iridium (111) surface with a quarter of its top-layer atoms replaced by zirconium by r²SCAN+rVV10 (remark: the added element's arrangement is assumed) -> ε_d − E_F of surface-layer Ir -2.16 eV, ε_d − E_F of surface-layer Zr 1.12 eV
monoclinic hafnia (space group P2₁/c, #14), molybdenum incorporated on the hafnium sublattice, charge 0, spin 1, about C1 symmetry, nucleus: O with 1 Mo at 2.13 Å and 3 Hf at 2.14 to 2.25 Å, 2.13 Å from the atom with the most spin by DFT-HSE06 -> isotropic hyperfine interaction with the oxygen-17 nucleus -0.19 MHz, ¹⁷O anisotropic HFCC A_aniso (A∥ = A_iso + 2A_aniso) -2.39 MHz, C_Q(¹⁷O) -2.04 MHz, η_Q 0.33, atomic spin population (Voronoi partitioning) 0.043 electrons, p contribution to the site's PAW-sphere spin magnetisation 0.011 electrons
three-step thermal ALD of Ru on a (0001)-oriented Ru substrate, dosing Ru(C5H5)2, HI and H₂ in that order, doses: 10 Pa for 2 s then 100 Pa for 10 s then 100 Pa for 10 s, with 5 s purges by a mean-field microkinetic model on optB88-vdW//rev-vdW-DF2 (worse than guessing on published processes) (remark: this model missed its lab check; the model has no sink for the precursor's carbon, so any that stays limits growth; no growth of Ru, with solid C favoured; that may be false, as this functional puts deposition too far uphill) -> net GPC (Ru, 100 °C) 0.00 atoms/nm², net GPC (Ru, 200 °C) 0.00 atoms/nm², net GPC (Ru, 300 °C) 0.00 atoms/nm²
polar orthorhombic (Pca21) Hf0.5Zr0.5O2 with Mn on 3.12% of the cation sites and compensating vacancies on 1.56% of the O sites, stress-free, one quasi-random Zr16Hf15MnO63 cell, uniform polarization reversal with the polar and spacer layers swapping roles by DFT-r2SCAN (remark: not checked against measurements; another path to the same state is lower) -> ferroelectric switching energy barrier 77.6 meV per formula unit
gaseous Se(NH2), name: amidoselenium by ωB97M-V//ωB97X-D3(BJ) -> proportion of Se 4p character in the extra electron's orbital in the optimised anion structure 87 %, proportion of N 2p character in the extra electron's orbital in the optimised anion structure 10 %, root-mean-square radius of the excess electron's orbital at the optimized anion geometry 1.6 Å
amorphous InGaZnO4 (cooled at 270 K/ps), O atom (bonded to 2 Ga and 1 Zn; to 2 Ga and 2 Zn without the defect; 3.58 Å from the defect) at an O vacancy (charge +2; the missing O was bonded to 1 In, 1 Ga and 1 Zn; nearest metals Zn at 2.1 Å, In at 2.5 Å, Ga at 3.0 Å, Ga at 3.1 Å and Ga at 3.5 Å) by DFT-r2SCAN (remark: not checked against measurements; a learned potential made the glass; without the cell's charged background, about 0.2 eV higher per unit of positive charge; with the core hole its sign may differ) -> initial-state O 1s core-level binding energy shift relative to the O average in the defect-free film 0.54 eV, initial-state contribution to the O 1s binding energy shift, referenced to the same atom with no defect present -0.30 eV
transition state of the gas-phase reaction CH3C(O)OH + Si(OCH3)(OSiH3)3 → CH3OH + Si(OSiH3)3(OC(O)(CH3)), singlet path; second reactant: a molecular model of a methoxy group; surface modeled: silica by ωB97X-D3(BJ) -> length of the forming Si–O bond 1.80 Å, MBO of the forming Si–O bond 0.80
reactant complex of the gas-phase reaction Hf(CH3)2Cp2 + HOSiH2OSiH2OH → Hf(OSiH2OSiH2OH)(CH3)Cp2 + CH4, singlet; path: proton relay through the neighboring OH; second reactant: a molecular model of a pair of neighbouring silanols; surface modeled: silica by ωB97X-D3(BJ) -> S − S(separated reactants) at 298 K and 1 bar -179.4 J/(mol K), sum of Hirshfeld atomic charges Σq over the fragment from reactant 1 0.07 e
clean CoSi₂(111) surface with Si–Co–Si trilayer termination, C atom (bonded to 2 H and 2 C) of intact adsorbed EtCOOH, θ = 0.91 nm⁻² by r²SCAN ΔSCF on r²SCAN+rVV10 geometries (remark: not checked against measurements; at best metastable, as a reacted form is lower; the hole is probably overscreened in this small cell; a charge-transfer final state, so the main line may lie higher) -> core-level C 1s binding-energy shift (relative to C bonded to 2 H and 2 C in gaseous EtCOOH, after adding the adsorbate-free surface's work function) -0.01 eV, final-state (screening) part of the C 1s shift (relative to C bonded to 2 H and 2 C in gaseous EtCOOH, after adding the adsorbate-free surface's work function) -1.78 eV
Si2N2O (space group Cmc21), B on Si's site next to interstitial H, charge +1, spin 1/2, about C1 symmetry, nucleus: O with 2 Si at 1.61 to 1.64 Å, 2.77 Å from the atom with the most spin by DFT-HSE06 -> p contribution to the site's PAW-sphere spin magnetisation 0.020 electrons
Nb(CH₂)(CH₃)₂Cl₂* on Si-terminated NbSi₂(10-12) by rev-vdW-DF2 (remark: a bond is so stretched that an adsorbate may be little more than its pieces; some starts fell apart, so it may be short-lived) -> shortest Cl–Si bond length between adsorbate and surface 2.26 Å, longest niobium-carbon bond length in the adsorbate 2.27 Å, intramolecular C–H bond length of the adsorbed species 1.17 Å, longest niobium-chlorine bond length in the adsorbate 2.66 Å
RhTaTe₄ (space group Pmn2₁, #31), r²SCAN geometry, a < b < c setting by DFT-HSE06 (remark: without dispersion, so weakly bound layers or chains may lie too far apart; its Fermi surface is small, so slight doping could change this greatly; this method found a gap on its coarse mesh, which may be false) -> ρ₀λ product along a (constant mean free path approximation) 128 ×10⁻¹⁶ Ω m², (ρ₀λ)_b, constant mean free path 1290 ×10⁻¹⁶ Ω m², ρ₀λ product along c (constant mean free path approximation) 1460 ×10⁻¹⁶ Ω m², ρλ product (constant mean free path, from the direction-averaged conductivity) 324 ×10⁻¹⁶ Ω m²
gas-phase reaction Al(N(CH3)2)2(MeCp) → Al(N(CH3)2)2 + MeCp by optB88-vdW//PBE0-D3(BJ) (remark: not checked against measurements) -> Δ_rH(298 K) 279.4 kJ mol⁻¹
polar dissociation of an isolated CI₃ molecule to CI₂⁺ and I⁻ by electron impact by ωB97M-V//ωB97X-D3(BJ) (remark: not checked against measurements) -> thermodynamic energy threshold E_thr at 0 K 7.13 eV
cubic Y2O3 (space group Ia-3), vacancy of Y, charge -2, spin 1/2, on the Y site with 6 O at a mean 2.28 Å, about C1 symmetry, nucleus: Y with 6 O at 2.23 to 2.32 Å, 2.3 Å from the atom with the most spin by DFT-HSE06 (remark: this charge is never the stable one; the isotropic part lacks core polarization) -> ⁸⁹Y isotropic hyperfine coupling constant 6.52 MHz, anisotropic ⁸⁹Y hyperfine parameter b (A∥ = a + 2b) -0.43 MHz
pentatungsten trisilicide (space group I4/mcm, #140), vacancy on the tungsten sublattice, site symmetry -42m, multiplicity 4 by PBEsol + dilute-defect thermodynamics with r²SCAN vibrations (remark: the same calculation in r2SCAN missed its lab check on diffusion in compounds) -> log₁₀ of the thermal-equilibrium defect concentration per lattice site at 400 °C at exact stoichiometry -5.2, log10 of the equilibrium defect concentration per lattice site at 400 °C with 0.2 at.% excess Si -3.0, log10 of the equilibrium defect concentration per lattice site at 400 °C with 0.2 at.% excess W -6.4